We ran ωB97M-V/SMD//B3LYP-D4 on the first transition state in the aqueous cleavage of the Ga-O bond of Ga(OH)2(H2O)-OGa(OH)2(H2O) (a cluster model of Ga2O3) by HCl (3 further explicit waters, etchant at 1 mol/L, its parts already together, a path on which the metal first binds the new group; at this point: Ga-Cl forms and H transfer) and found that its Ga-O Wiberg bond order (bond to the leaving group) is 0.47, its net atomic charge of the gallium centre from intrinsic atomic orbitals is 1.23 e, its intrinsic atomic orbital (IAO) charge of the departing oxygen is -0.82 e and its WBI(Ga–Cl, forming) is 0.44.
When O_i near the o-Hf0.5Zr0.5O2(100)/a-Al2O3 interface (0.6 Å into the orthorhombic Hf0.5Zr0.5O2 from interface 1, bonded to 1 Al + 1 Hf + 1 O + 1 Zr at charge +2, bonded to 1 Al + 1 Hf + 1 Zr at charge -2) is calculated with TASK (remark: one site in one model; a metastable level in HSE06; the same calculation in HSE06 missed its lab check), the Fermi energy, from the orthorhombic Hf0.5Zr0.5O2 VBM, at which charge states +1 and 0 are equally stable is 0.70 eV.
When a freestanding (011)-oriented monoclinic Hf0.5Zr0.5O2 (P21/c) thin film with a thickness of 8 cation layers (Hf/Zr alternating plane by plane, coverage of 1 added O (as peroxide) per 38 Å² on each face) is calculated with r²SCAN+rVV10 (remark: not checked against measurements), the mean bond length of peroxide O bound to 3 cations (at the face with the lower vacuum level) is 2.31 Å and the mean Bader charge of peroxide O bound to 3 cations (at the face with the lower vacuum level) is -0.77 e.
When the aq. reaction producing Ge(ONH2)(SiH3)3 + SiH4 from NH2OH + Ge(SiH3)4 (1 M undissociated species in pure water, implicit solvent only) is calculated with ωB97M-V/C-PCM//B3LYP-D4 (remark: checked against only a few measurements), the ΔG of reaction (25 °C) is 20.8 kJ mol⁻¹.
We ran PBEsol ΔSCF on r²SCAN+rVV10 geometries on a surface Mo atom (bonded to 10 Mo, and to Mg of the adsorbate; 0.1 Å below the adsorbate-free surface's top heavy atom) beside intact adsorbed MgCp2 on bare Mo(110) surface (0.89 nm⁻² coverage) (remark: its lab check passed, but had no case like this; partly dissociated, with a bond stretched by over 18%) and found that its Mo 3d5/2 binding energy (referenced to the Fermi level, calibrated to one measured line) is 227.45 eV and its Mo 3d5/2 core-level shift with respect to the substrate line is -0.45 eV.
We ran TASK on r²SCAN geometries on silicon-doped cubic BN (space group F-43m), 3.12% N-site substitution, 2.7×10²¹ cm⁻³ (neutral dopant in a 3m configuration, repeated periodically, cell clamped at the dopant-free r2SCAN lattice, SO coupling ignored) (remark: not checked against measurements; another form is close in energy, and other methods may prefer it) and found that its calculated mean energy of the lowest minority-spin Si p level in the gap (above the valence band edge) is 2.02 eV, its calculated bottom of the lowest minority-spin Si p level in the gap (above the valence band edge) is 1.77 eV, its calculated top of the lowest minority-spin Si p level in the gap (above the valence band edge) is 2.28 eV, its filling of the lowest minority-spin Si p level in the gap is 100 % and its share on Si of the lowest minority-spin Si p level in the gap is 27 %.
When the P PKA in cubic InP [F-43m, No. 216] (144-atom simulation box at 0 K, individual trajectory at recoil energy 15.7 eV, 4 bonded In neighbours, impulse along [-0.08 -1 -0.75] at 33° to the direction towards one of them, P atom 4.1 Å forward along the recoil axis and 0.7 Å off it) is calculated with r²SCAN molecular dynamics, the final count of defect atoms (interstitials + shifted atoms + antisites) is 2, the like-atom replacement count is 1 and the final distance of the primary recoil atom from its original lattice site is 4.1 Å.
When the first transition state in the aqueous oxidation of the Si-Si bond of Si(SiH3)2F-SiH3 (a cluster model of silicon) by H2O2 with HF (3 further explicit waters, etchant at 1 mol/L, its parts already together, multistep oxidation; at this point: Si-O forms and H transfer) is calculated with B3LYP-D4/C-PCM, the Si–Si distance to the leaving group is 2.350 Å, the imaginary frequency (absolute value) is 237 1/cm, the interatomic distance r(Si-O) for the developing bond is 2.078 Å and the entering group–reaction centre–leaving group angle is 87 deg.